Calculated properties

formula, symmetry, system, functional, remark, result
RhSi, No. 62, "Cl randomly substituted for Si, Si-site fraction 12%, overall site fraction 6.0/100", DFT-PBEsol, "a cell changed shape, which a film might not allow", shortest Cl–Cl distance 2.90 Å; shortest Cl–Si distance 2.82 Å; shortest Cl–Rh distance 2.34 Å; shortest Si–Si distance 2.59 Å; shortest Si–Rh distance 2.28 Å; shortest Rh–Rh distance 2.71 Å
amorphous ternary oxide containing indium and gallium in a mole ratio of 1 to 1, -, "mean spectrum of 8 random O atoms, melt-quench model no. 8, without defects, 1 eV smearing, energy calibration from the experimental ZnO peak position", r2SCAN with half a core hole, such values missed their lab check; a learned potential made the glass, rising-edge energy at 0.25 Mb in the O K-edge absorption spectrum 532.31 eV; normalized first moment of the O K-edge XAS spectrum over 528–548 eV 538.98 eV; energy of the 1st of 2 peaks in the oxygen K-edge X-ray absorption spectrum 534.8 eV; photon energy of O K-edge absorption peak 2 of 2 538.1 eV
the gas-phase reaction Zn(C2H5)2 → ZnH(C2H5) + C2H4, -, -, CCSD(T)//PBE0-D3(BJ), the same calculation in ωB97M-V missed its lab check, enthalpy of reaction at 298 K 105.9 kJ/mol
the reaction PtCl2(CO)2* → PtCl(CO)2* + Cl* on Si-terminated PtSi(011) (axes b < a < c) precovered with 5.7 I per nm², -, 1.58 nm² cell, harmonic transition-state theory on rev-vdW-DF2, "this method missed its lab check on clean surfaces' barriers; the barrier may be far too high, as the top wasn't joined to the reactant; any barrier to entering the layer is left out; no saddle, as the path falls straight to the products; may be too fast, as any rise to the separated fragments isn't counted", "log10 of the probability of reaction per impinging gas molecule at 300 °C, provided the layer does not block it -6.7"
Si2CN4, No. 41, lanthanum substituting for carbon (La_{C}), hybrid DFT (HSE06), less sure for a partly filled d or f shell; the carriers may be the host's own; a charge may not be stable; the host's gap may be too narrow; not checked against measurements, transition level ε(−/2−) measured from the VBM 4.62 eV; transition level ε(−/2−) measured down from the CBM 1.17 eV
bare Ir(111), -, "band of the Si-H stretch of SiH2 bonded to three Ir (the higher in wavenumber of 2 such; one mode per cell) at the reacting site before the step SiH3* → SiH2* + H* (earlier: SiH4 dissociates at its bond to H), 1.0 nm² cell", r2SCAN+rVV10, "one H had left the Si atom beforehand, which the equation doesn't show", average interatomic distance in the bonds that stretch 1.488 Å; Cartesian harmonic force constant k coupling the two atoms along their bond 16.1 eV/Å²
inward diffusion of C at the Ni/Si-terminated NiSi(010) surface, -, "axes b < a < c, 1.7 C atoms/nm², from its most stable site on the surface to that up to 2.15 Å deep", r2SCAN+rVV10 on rescaled rev-vdW-DF2 geometries, not checked against measurements; the saddle leads to a state with a displaced host atom, "Ea (overall, without ZPE) 1.47 eV"
hydroxylated hexagonal La2O3(0001) (10.0 OH/nm²), -, "N atom (bonded to 2 C, and to La of the surface) of intact adsorbed pyridine, adsorption density 0.83 nm⁻²", PBEsol ΔSCF on r2SCAN+rVV10 geometries, "not checked against measurements; one of several forms of this termination; the surface is metastable, as it has a lower form; a little less sure, as it converged slowly", N 1s core-level shift vs. N bonded to 2 C in gas-phase pyridine -0.90 eV
4H-SiC, -, "cadmium substituting for silicon (Cd_{Si}), 4H polytype, charge -1, spin 1/2, on the hexagonal site of Si, about C1 symmetry, nucleus: Si with 4 C at 1.84 to 1.89 Å, 1.84 Å from the atom with the most spin, mean of 2 alike", hybrid DFT (HSE06), -, net unpaired spin inside the atomic Voronoi polyhedron 0.002 electrons; s contribution to the site's PAW-sphere spin magnetisation -0.003 electrons; PAW-sphere p spin population of the atom -0.007 electrons; d-orbital spin population in the atom's PAW sphere 0.008 electrons
amorphous ternary oxide containing gallium and zinc in a mole ratio of 1 to 5, -, "O atom (neighbours Ga at 1.87 Å (which has 4 O), Zn at 1.96 Å (4 O), Zn at 2.02 Å (3 O), Zn at 2.26 Å (4 O); 2.62 Å from the defect) at an O vacancy (charge 0; the missing O was bonded to 1 Ga and 2 Zn; nearest metals Ga at 1.5 Å, Zn at 1.5 Å, Zn at 1.8 Å, Ga at 3.1 Å and Zn at 3.2 Å)", LAK ΔSCF on r2SCAN geometries, not checked against measurements; a learned potential made the glass, O 1s core-level binding energy shift relative to the O average in the defect-free film 0.13 eV
"CH2* on CO-precovered Ru(0001), 9.8 CO nm⁻²", -, slab area 1.02 × 10⁻¹⁴ cm² per cell, rev-vdW-DF2, -, net adsorbate charge (Bader partitioning of the electron density) -0.29 e; adsorption-induced work function change -0.12 eV; maximum harmonic vibrational wavenumber of the adsorbate 2956 cm^-1
wurtzite-structure ZnO with 8.33% of its cation sites occupied by Cd, -, "(0001) film, -1% biaxial strain, one Zn44Cd4O48 SQS", DFT (LDA), not checked against measurements, √(C33^D/ρ) 6.54 km s⁻¹